Formula  Symmetry  System  Functional  Remark  N(E) within ~0.2 eV of EF [states/eV per atom]
Sn3S2  P21/m  sheet, 1 layer  rev-vdW-DF2  doubtful: the k-mesh, or the interpolation on it, may be too coarse  0.234